Computed values

| Formula | Symmetry | System | Theory | Remark | Result |
|---|---|---|---|---|---|
| L12 NiFe₃ | - | (111)-oriented surface, slab thickness = 6.0 Å | DFT (PBEsol) | - | net moment 2.13 μB per atom |
| Mg₃SSe₂ | Immm, no. 71 | (001)-oriented surface, slab thickness = 11.4 Å | HISS | - | calculated band gap 2.60 eV |
| HfK₂H₆ | P-62m, no. 189 | - | SevenNet-l3i5 (machine-learned potential) | - | energy of formation -0.20 eV per atom |
| GaInSTe | - | neutral Te_S in a sheet, cell size N_atoms = 36 | SOGGA | doubtful | ionization potential 5.84 eV |
| tetragonal SrTiO3 | I4/mcm | Ir substituting for Ti, 1 in 8 | HISS | - | calculated gap between filled and empty levels 2.072 eV; net spin moment of the cell 1 μB; largest spin moment on one atom 0.588 μB |
| PdIr₂Ti₃ | P4/mmm, no. 123 | (110)-oriented surface, slab thickness = 8.1 Å | DFT-LDA | doubtful: it includes the strain energy of another functional's geometry | surface energy 2.62 J/m² |
| RhSc₄Mg₃ | P4/mmm, no. 123 | (110)-oriented surface, slab thickness = 9.2 Å | hybrid DFT (HSE06) | - | work function 3.49 eV |
| Ag5Se2S | Imm2 | (100) surface, 10.9 Å film | DFT (PBEsol) | doubtful: the cells may differ in a second way, such as a distortion that only some of them made, so their differences needn't come from the stated change | surface energy 0.27 J/m² |
| Zn₃Cd₂Mg₃Se₈ | Pm, no. 6 | Al_Zn (site 2 of 3), 1 out of 6 | AM05 | doubtful: it includes the strain energy of another functional's geometry | substitution energy 0.69 eV |
| Rh₃P₂ | C2, no. 5 | - | DFT (PBEsol) | - | lattice constant a 9.370 Å; lattice constant b 12.45 Å; lattice constant c 7.389 Å |
| AlGa₇Sb₈ | Cm, no. 8 | Cd_Ga (site 5 of 7), 1 out of 21 | PET-OMAD-S (machine-learned potential) | - | substitution energy 0.62 eV |
| Ga12Al4AsN13P2 | P3m1 | middle pair | hybrid DFT (HSE06) | - | density of states within about 0.4 eV of the Fermi level 0.028 states/eV per atom |